According to r²SCAN with spin–orbit coupling, free holes in tetragonal BiOSbSr₄ [I4mm] (remark: The undoped crystal's own electrons and holes change the coefficient by 10 μV/K or more up to 10¹⁸ per cm³ at 900 K, and the second set's often at heavier doping and lower temperature too. Those values hang on the gap, and on giving electrons and holes the same relaxation time. r2SCAN usually makes a gap too narrow. HSE06 gives these bands a gap of 1.11 eV) has a 600 K Seebeck coefficient when doped to 1e+18 carriers per cubic centimeter of 518 μV/K, a 600 K Seebeck coefficient when doped to 1e+19 carriers per cubic centimeter of 323 μV/K, a 600 K Seebeck coefficient when doped to 1e+20 carriers per cubic centimeter of 151 μV/K and a 600 K Seebeck coefficient when doped to 1e+21 carriers per cubic centimeter of 42 μV/K.

According to r²SCAN with spin–orbit coupling, mobile electrons in orthorhombic strontium scandium indium sulfide Sr₂ScInS₅ [Cmc2₁] has a 600 K Seebeck coefficient when doped to 1e+18 carriers per cubic centimeter of -559 μV/K, a 600 K Seebeck coefficient when doped to 1e+19 carriers per cubic centimeter of -362 μV/K, a 600 K Seebeck coefficient when doped to 1e+20 carriers per cubic centimeter of -178 μV/K and a 600 K Seebeck coefficient when doped to 1e+21 carriers per cubic centimeter of -45 μV/K.

According to r²SCAN with spin–orbit coupling, free holes in orthorhombic Cu₂C₃N₃H₃I₂ [Cmc2₁] (remark: The undoped crystal's own electrons and holes change the coefficient by 10 μV/K or more up to 10¹⁹ per cm³ at 900 K, and the second set's often at heavier doping and lower temperature too. Those values hang on the gap, and on giving electrons and holes the same relaxation time. r2SCAN usually makes a gap too narrow. HSE06 gives these bands a gap of 2.00 eV) has a 600 K Seebeck coefficient when doped to 1e+18 carriers per cubic centimeter of 722 μV/K, a 600 K Seebeck coefficient when doped to 1e+19 carriers per cubic centimeter of 525 μV/K, a 600 K Seebeck coefficient when doped to 1e+20 carriers per cubic centimeter of 328 μV/K and a 600 K Seebeck coefficient when doped to 1e+21 carriers per cubic centimeter of 143 μV/K.

At the r²SCAN with spin–orbit coupling level, electrons in HgZnSeS [R3m] (remark: The undoped crystal's own electrons and holes change the coefficient by 10 μV/K or more up to 10¹⁸ per cm³ at 900 K, and the second set's often at heavier doping and lower temperature too. Those values hang on the gap, and on giving electrons and holes the same relaxation time. r2SCAN usually makes a gap too narrow. HSE06 gives these bands a gap of 1.18 eV) shows a 600 K Seebeck coefficient when doped to 1e+18 carriers per cubic centimeter of -269 μV/K and a 600 K Seebeck coefficient when doped to 1e+19 carriers per cubic centimeter of -112 μV/K.